Compound; Space group; Case; Method; Remark; Result
bixbyite indium(III) oxide; -; pair made of a hydrogen interstitial and nitrogen substituting for oxygen, net spin 0 μB at charge +2 and 1 μB at charge +1, in a metastable form at charge +2; HISS; one charge is never the lowest (negative U); "mass-weighted displacement ΔQ between charge states +2 and +1 5.80 amu^½ Å; maximum ionic displacement between the +2 and +1 charge states 0.89 Å"
interstitial C near the interface of amorphous HfO2 on amorphous InGaZn4O7; -; 1.1 Å into the amorphous InGaZn4O7 from interface 2, bonded to 3 O at charge +4, bonded to 1 In + 2 O at charge 0; hybrid DFT (HSE06); "one site in one model; one charge is only metastable; the glass itself may hold the carrier; includes a wider rearrangement of the stack; the defect moves or rebonds away from this site; not converged with the cell's size; an unsure charge correction; its depth differs with its charge; this method missed its lab check; includes rebonding"; mass-weighted displacement ΔQ between charge states +4 and 0 46.0 amu^½ Å
hexagonal La2O3; P-3m1; interstitial O, net spin 1 μB at charge -1 and 0 μB at charge -2; HISS; one charge is never the lowest (negative U); "mass-weighted displacement ΔQ between charge states -1 and -2 3.99 amu^½ Å; maximum ionic displacement between the -1 and -2 charge states 0.19 Å"
diamond cubic Si; Fd-3m; N on Si's site next to S on Si's site, net spin 0 μB at charge +1 and 1 μB at charge 0; DD-r2SCAN; depends on the cell's size; "mass-weighted displacement ΔQ between charge states +1 and 0 0.49 amu^½ Å; maximum ionic displacement between the +1 and 0 charge states 0.03 Å"
4H-silicon carbide; -; iron substituting for silicon, on the hexagonal site of Si, net spin 3 μB at charge +1 and 4 μB at charge 0; DFT (r2SCAN); the spin is unsure; "mass-weighted displacement ΔQ between charge states +1 and 0 0.74 amu^½ Å; maximum ionic displacement between the +1 and 0 charge states 0.07 Å"
corundum (aluminum oxide); -; pair made of an oxygen vacancy and lanthanum substituting for aluminum, net spin 1 μB at charge -1 and 0 μB at charge -2; DD-r2SCAN; the spin is unsure; "mass-weighted displacement ΔQ between charge states -1 and -2 1.83 amu^½ Å; maximum ionic displacement between the -1 and -2 charge states 0.17 Å"
baddeleyite-type hafnia; -; pair made of an oxygen vacancy and scandium substituting for hafnium, on the O site with 3 Hf neighbours at a mean 2.08 Å, net spin 0 μB at charge +1 and 1 μB at charge 0, in a metastable form at charge 0; DD-r2SCAN; -; "mass-weighted displacement ΔQ between charge states +1 and 0 3.30 amu^½ Å; maximum ionic displacement between the +1 and 0 charge states 0.26 Å"
zinc(II) oxide; -; pair made of a zinc vacancy and gallium substituting for zinc, net spin 1 μB at charge 0 and 0 μB at charge -1; HISS; -; "mass-weighted displacement ΔQ between charge states 0 and -1 2.66 amu^½ Å; maximum ionic displacement between the 0 and -1 charge states 0.18 Å"
wurtzite AlN; P63mc; Si on Al's site next to a vacancy of N, net spin 1 μB at charge +3 and 0 μB at charge +2, in a metastable form at charge +3; DFT (r2SCAN); "one charge is never the lowest (negative U); the pair isn't bound at some charges; one charge would lose its carrier to a band"; "mass-weighted displacement ΔQ between charge states +3 and +2 2.72 amu^½ Å; maximum ionic displacement between the +3 and +2 charge states 0.40 Å"
wurtzite GaN; P63mc; Zn on Ga's site next to a vacancy of Ga, net spin 2 μB at charge 0 and 3 μB at charge -1, in a metastable form at charge 0; DD-r2SCAN; "the same atoms are lower as another defect; may be a broken-symmetry spin state; the spin is unsure"; "mass-weighted displacement ΔQ between charge states 0 and -1 1.84 amu^½ Å; maximum ionic displacement between the 0 and -1 charge states 0.17 Å"
β-gallium(III) oxide; -; phosphorus substituting for oxygen, on the O site with 3 Ga neighbours at a mean 1.91 Å, net spin 1 μB at charge 0 and 0 μB at charge -1; DFT (r2SCAN); one charge is never the lowest (negative U); "mass-weighted displacement ΔQ between charge states 0 and -1 3.17 amu^½ Å; maximum ionic displacement between the 0 and -1 charge states 0.24 Å"
zinc on the hafnium site near the interface of a-HfO2 on a-InGa3Zn2O8; -; 1.3 Å into the amorphous HfO2 from interface 2, at a site bonded to 6 O; hybrid DFT (HSE06); "one site in one model; a metastable level; a broken-symmetry spin state; this method missed its lab check"; mass-weighted displacement ΔQ between charge states +1 and 0 5.3 amu^½ Å
rutile titania; #136; copper substituting for titanium, net spin 4 μB at charge +1 and 3 μB at charge 0; DD-r2SCAN; "the same atoms are lower as another defect; depends on the cell's size"; "mass-weighted displacement ΔQ between charge states +1 and 0 3.23 amu^½ Å; maximum ionic displacement between the +1 and 0 charge states 0.23 Å"
monoclinic zirconium dioxide; #14; selenium substituting for oxygen, on the O site with 3 Zr neighbours at a mean 2.09 Å, net spin 1 μB at charge +3 and 0 μB at charge +2; HISS; "it has rearranged away from the named sites; one charge is never the lowest (negative U)"; "mass-weighted displacement ΔQ between charge states +3 and +2 2.54 amu^½ Å; maximum ionic displacement between the +3 and +2 charge states 0.26 Å"
vacant Si site near the interface of SiO2 on 4H-SiC(11-20); -; 0.7 Å into the 4H-SiC from interface 2, at a site bonded to 3 C + 1 O; hybrid DFT (HSE06); "one site in one model; the defect moves or rebonds away from this site; includes a wider rearrangement of the stack; its rebonding leaves an atom further out short of a bond; this method missed its lab check; includes rebonding"; mass-weighted displacement ΔQ between charge states +1 and -1 21.7 amu^½ Å
As at the Ga site near the GaAs(110) interface with HfO2 on top; -; 1.1 Å into the GaAs from interface 2, the lower (110) face of GaAs against HfO2, at a site bonded to 3 As + 1 O; hybrid DFT (HSE06); "one site in one model; one charge is only metastable; includes a wider rearrangement of the stack; the defect moves or rebonds away from this site; not converged with the cell's size; this method missed its lab check; includes rebonding"; mass-weighted displacement ΔQ between charge states -2 and -4 12.9 amu^½ Å
disilicon dinitride oxide; #36; iron substituting for silicon, net spin 5 μB at charge -1 and 4 μB at charge -2; hybrid DFT (HSE06); -; "mass-weighted displacement ΔQ between charge states -1 and -2 1.46 amu^½ Å; maximum ionic displacement between the -1 and -2 charge states 0.19 Å"
cubic diamond (carbon); -; substitutional oxygen impurity, net spin 1 μB at charge -1 and 0 μB at charge -2; hybrid DFT (HSE06); -; "mass-weighted displacement ΔQ between charge states -1 and -2 0.47 amu^½ Å; maximum ionic displacement between the -1 and -2 charge states 0.10 Å"
alpha-quartz silicon dioxide; -; pair made of phosphorus substituting for silicon and phosphorus substituting for silicon, net spin 0 μB at charge +2 and 1 μB at charge +1; hybrid DFT (HSE06); "one charge is never the lowest (negative U); the pair isn't bound at some charges"; "mass-weighted displacement ΔQ between charge states +2 and +1 5.37 amu^½ Å; maximum ionic displacement between the +2 and +1 charge states 0.62 Å"
IGZO; #10; pair made of tungsten substituting for indium and tin substituting for gallium, with its cations ordered, on the In site with 6 O neighbours at a mean 2.19 Å, net spin 1 μB at charge +3 and 2 μB at charge +2; DFT (r2SCAN); "the same atoms are lower as another defect; the pair isn't bound at some charges"; "mass-weighted displacement ΔQ between charge states +3 and +2 2.32 amu^½ Å; maximum ionic displacement between the +3 and +2 charge states 0.11 Å"
Si on Hf's site near the interface of monoclinic HfO2(001) on amorphous SiO2; -; 3.9 Å into the monoclinic HfO2 from interface 1, at a site bonded to 7 O; hybrid DFT (HSE06); "one site in one model; this method missed its lab check; includes rebonding"; mass-weighted displacement ΔQ between charge states 0 and -2 12.3 amu^½ Å
zinc-blende GaAs; F-43m; interstitial Rh, net spin 1 μB at charge 0 and 0 μB at charge -1; DD-r2SCAN; -; "mass-weighted displacement ΔQ between charge states 0 and -1 8.00 amu^½ Å; maximum ionic displacement between the 0 and -1 charge states 0.71 Å"
cubic yttria; #206; tin substituting for yttrium, on the Y site with 6 O neighbours at a mean 2.28 Å, net spin 0 μB at charge +1 and 1 μB at charge 0; hybrid DFT (HSE06); one charge is never the lowest (negative U); "mass-weighted displacement ΔQ between charge states +1 and 0 2.03 amu^½ Å; maximum ionic displacement between the +1 and 0 charge states 0.18 Å"
interstitial O near the a-HfO2/a-Al2O3 interface; -; 1.5 Å into the amorphous Al2O3 from interface 1, bonded to 2 O at charge +2, bonded to 2 Al + 1 Hf at charge -2; hybrid DFT (HSE06); "one site in one model; the glass itself may hold the carrier; this method missed its lab check; includes rebonding"; mass-weighted displacement ΔQ between charge states +2 and 0 10.2 amu^½ Å